First-principles data

r²SCAN+rVV10 predicts that amorphous Si-N-H (33 at.% N and 21 at.% H, balance Si, density 2.543 g/cm³) (remark: a learned potential made the glass; this method failed its lab check; its conductivities tend to be low) has a 100 K thermal conductivity by the Allen-Feldman (AF) method of 0.405 W m-1 K-1, a 150 K thermal conductivity by the Allen-Feldman (AF) method of 0.601 W m-1 K-1, a 200 K thermal conductivity by the Allen-Feldman (AF) method of 0.740 W m-1 K-1, a 250 K thermal conductivity by the Allen-Feldman (AF) method of 0.839 W m-1 K-1, a 400 K thermal conductivity by the Allen-Feldman (AF) method of 1.01 W m-1 K-1 and a 500 K thermal conductivity by the Allen-Feldman (AF) method of 1.06 W m-1 K-1.
r²SCAN+rVV10 predicts that amorphous Zr0.61Nb0.39O2.195 (remark: a learned potential made the glass; this method failed its lab check; its conductivities tend to be low) has a 100 K thermal conductivity by the Allen-Feldman (AF) method of 0.460 W m-1 K-1, a 150 K thermal conductivity by the Allen-Feldman (AF) method of 0.653 W m-1 K-1, a 200 K thermal conductivity by the Allen-Feldman (AF) method of 0.793 W m-1 K-1, a 250 K thermal conductivity by the Allen-Feldman (AF) method of 0.893 W m-1 K-1, a 400 K thermal conductivity by the Allen-Feldman (AF) method of 1.06 W m-1 K-1 and a 500 K thermal conductivity by the Allen-Feldman (AF) method of 1.11 W m-1 K-1.
r²SCAN+rVV10 gives amorphous ZrYSiOxNy (Zr:Y:Si = 67:26:7, O:N = 64:36) (remark: a learned potential made the glass; this method failed its lab check; its conductivities tend to be low) a 100 K thermal conductivity by the Allen-Feldman (AF) method of 0.477 W m-1 K-1, a 150 K thermal conductivity by the Allen-Feldman (AF) method of 0.662 W m-1 K-1, a 200 K thermal conductivity by the Allen-Feldman (AF) method of 0.792 W m-1 K-1, a 250 K thermal conductivity by the Allen-Feldman (AF) method of 0.882 W m-1 K-1, a 400 K thermal conductivity by the Allen-Feldman (AF) method of 1.02 W m-1 K-1 and a 500 K thermal conductivity by the Allen-Feldman (AF) method of 1.06 W m-1 K-1.
r²SCAN+rVV10 predicts that amorphous Zn0.54Ga0.23In0.23O1.23 (remark: a learned potential made the glass; this method failed its lab check; its conductivities tend to be low) has a 100 K thermal conductivity by the Allen-Feldman (AF) method of 0.447 W m-1 K-1, a 150 K thermal conductivity by the Allen-Feldman (AF) method of 0.572 W m-1 K-1, a 200 K thermal conductivity by the Allen-Feldman (AF) method of 0.655 W m-1 K-1, a 250 K thermal conductivity by the Allen-Feldman (AF) method of 0.711 W m-1 K-1, a 400 K thermal conductivity by the Allen-Feldman (AF) method of 0.796 W m-1 K-1 and a 500 K thermal conductivity by the Allen-Feldman (AF) method of 0.821 W m-1 K-1.
r²SCAN+rVV10 gives amorphous Ta50Ti35Bi15 oxide (remark: a learned potential made the glass; this method failed its lab check; its conductivities tend to be low) a 100 K thermal conductivity by the Allen-Feldman (AF) method of 0.353 W m-1 K-1, a 150 K thermal conductivity by the Allen-Feldman (AF) method of 0.494 W m-1 K-1, a 200 K thermal conductivity by the Allen-Feldman (AF) method of 0.598 W m-1 K-1, a 250 K thermal conductivity by the Allen-Feldman (AF) method of 0.674 W m-1 K-1, a 400 K thermal conductivity by the Allen-Feldman (AF) method of 0.802 W m-1 K-1 and a 500 K thermal conductivity by the Allen-Feldman (AF) method of 0.844 W m-1 K-1.
r²SCAN+rVV10 gives amorphous Sb0.28Te0.2Se0.52 (remark: a learned potential made the glass; this method failed its lab check; its conductivities tend to be low) a 600 K thermal conductivity by the Allen-Feldman (AF) method of 0.170 W m-1 K-1.
r²SCAN+rVV10 gives amorphous Zr0.43Ti0.38Nb0.19O2.095 (remark: a learned potential made the glass; this method failed its lab check; its conductivities tend to be low) a 600 K thermal conductivity by the Allen-Feldman (AF) method of 1.22 W m-1 K-1.
r²SCAN+rVV10 gives amorphous Si–Te (25 at.% Si and 75 at.% Te) (remark: a learned potential made the glass; this method failed its lab check; its conductivities tend to be low) a 600 K thermal conductivity by the Allen-Feldman (AF) method of 0.112 W m-1 K-1.